We ran DFT-LDA on monoclinic (P21/c) HfO2 with La on 12.5% of the cation sites and compensating vacancies on 3.12% of the O sites (stress-free, one quasi-random Hf28La4O62 cell) (remark: not checked against measurements) and found that its mean optical dielectric constant is 4.92.
When V,N-codoped polar orthorhombic Hf₀.₅Zr₀.₅O₂ (Pca2₁) with V on 12.5% of cation sites and N on 6.25% of anion sites (fully relaxed Hf₁₄Zr₁₄V₄O₆₀N₄ supercell, one special quasi-random structure) is calculated with DFT-LDA (remark: not checked against measurements), the mean optical dielectric constant is 5.79.
We ran r2SCAN meta-GGA on polar orthorhombic (Pca21) ZrO2 with Ti on 18.8% of the cation sites (stress-free, one quasi-random Zr26Ti6O64 cell) (remark: not checked against measurements) and found that its mean optical dielectric constant is 5.27.
We ran r2SCAN meta-GGA on ZrO₂ in the polar orthorhombic Pca2_1 structure with La replacing 3.12% and Y replacing 3.12% of the cations, charge-balanced by vacancies on 1.56% of the O sites (fully relaxed Zr₃₀LaYO₆₃ supercell, one special quasi-random structure) (remark: not checked against measurements) and found that its mean optical dielectric constant is 4.98.
When monoclinic (P21/c) Hf0.25Zr0.75O2 with Y on 12.5% of the cation sites and compensating vacancies on 3.12% of the O sites (stress-free, one quasi-random Zr21Hf7Y4O62 cell) is calculated with r²SCAN+rVV10 (remark: not checked against measurements), the mean optical dielectric constant is 4.64.
When charge-compensated Sc-doped tetragonal Hf₀.₅Zr₀.₅O₂ (P42/nmc) with Sc on 12.5% of cation sites and vacancies on 3.12% of O sites (0% biaxial strain relative to the polar phase's (001) plane, lowest-energy orientation for this phase, one Hf₁₄Zr₁₄Sc₄O₆₂ SQS cell) is calculated with r2SCAN meta-GGA (remark: not checked against measurements; the tetragonal cell is distorted, and is tetragonal only on average), the mean optical dielectric constant is 4.74.
We ran DFT-LDA on charge-compensated La-doped tetragonal ZrO₂ (P42/nmc) with La on 6.25% of cation sites and vacancies on 1.56% of O sites (+1% biaxial strain relative to the polar phase's (111) plane, lowest-energy orientation for this phase, one Zr₃₀La₂O₆₃ SQS cell) (remark: not checked against measurements) and found that its mean optical dielectric constant is 5.50.
We ran r²SCAN+rVV10 on tetragonal (P42/nmc) Hf0.5Zr0.5O2 with La on 3.12% of the cation sites, Gd on 3.12% of the cation sites and compensating vacancies on 1.56% of the O sites (stress-free, one quasi-random Hf15Zr15LaGdO63 cell) (remark: not checked against measurements; the tetragonal cell is distorted, and is tetragonal only on average; the cell is held, and may deform if free) and found that its mean optical dielectric constant is 4.86.
When polar orthorhombic (Pca21) HfO2 with Zr on 25% of the cation sites, with the dopants filling adjacent cation planes in turn, normal to the polar phase's c axis (stress-free, Hf24Zr8O64 cell) is calculated with DFT-LDA (remark: not checked against measurements), the mean optical dielectric constant is 5.25.
When monoclinic (P21/c) Hf₀.₅Zr₀.₅O₂ with La on 6.25% and Al on 6.25% of cation sites and compensating vacancies on 3.12% of O sites (fully relaxed Hf₁₄Zr₁₄La₂Al₂O₆₂ supercell, one special quasi-random structure) is calculated with DFT (PBEsol) (remark: not checked against measurements), the mean optical dielectric constant is 4.99.
When Al,F-codoped polar orthorhombic ZrO₂ (Pca2₁) with Al on 6.25% of cation sites and F on 3.12% of anion sites (fully relaxed Zr₃₀Al₂O₆₂F₂ supercell, one special quasi-random structure) is calculated with DFT (PBEsol) (remark: not checked against measurements), the mean optical dielectric constant is 5.32.
We ran r2SCAN meta-GGA on monoclinic (P21/c) Hf0.5Zr0.5O2 with Tb on 12.5% of the cation sites and compensating vacancies on 3.12% of the O sites (stress-free, one quasi-random Hf14Zr14Tb4O62 cell) (remark: not checked against measurements) and found that its mean optical dielectric constant is 4.58.
When Ce-doped t-Hf₀.₅Zr₀.₅O₂ (P42/nmc, 6.25% Ce on cation sites) (-1% biaxial strain relative to the polar phase's (111) plane, lowest-energy orientation for this phase, one Hf₁₅Zr₁₅Ce₂O₆₄ SQS cell) is calculated with r²SCAN+rVV10 (remark: not checked against measurements), the mean optical dielectric constant is 5.07.
We ran HSE06 hybrid DFT on HfO₂ in the polar orthorhombic Pca2_1 structure with Al replacing 6.25% and Y replacing 6.25% of the cations, charge-balanced by vacancies on 3.12% of the O sites (fully relaxed Hf₂₈Al₂Y₂O₆₂ supercell, one special quasi-random structure) (remark: not checked against measurements; the polar phase is strongly distorted; the cell is held, and may deform if free) and found that its mean optical dielectric constant is 4.27.
When monoclinic ZrO₂ (P21/c) alloyed with Y and Nb at 3.12% and 3.12% of the metal sites, respectively (fully relaxed Zr₃₀YNbO₆₄ supercell, one special quasi-random structure) is calculated with r2SCAN meta-GGA (remark: not checked against measurements), the mean optical dielectric constant is 4.88.
When polar orthorhombic (Pca21) HfO2 with La on 12.5% of the cation sites and W on 6.25% of the cation sites (stress-free, one quasi-random Hf26La4W2O64 cell) is calculated with r2SCAN meta-GGA (remark: not checked against measurements), the mean optical dielectric constant is 4.77.